Simulation summary

Ru2FeAl (space group Fm-3m), (110) in-plane biaxial strain of -0.8%
functional: LDA
remark: not the ground state
volume per atom: 12 Å³ per atom